{"formula": "Ti2O3", "sg": "Cm", "xc": "r²SCAN+U", "largest spin moment within a sphere [μB]": 0.66}
{"formula": "CoSnF6", "sg": "R-3", "xc": "r²SCAN+U", "largest spin moment within a sphere [μB]": 2.66}
{"formula": "V2CoPd", "sg": "P4/mmm", "xc": "r²SCAN", "largest spin moment within a sphere [μB]": 1.31}
{"formula": "Sr2GdCu2GaO7", "sg": "Ima2", "xc": "r²SCAN+U", "largest spin moment within a sphere [μB]": 6.88, "mean spin splitting in the top 1 eV of filled states [eV]": 0.007, "mean spin splitting in the bottom 1 eV of empty states [eV]": 0.001, "best other order less best altermagnet [meV per magnetic atom]": 0.0}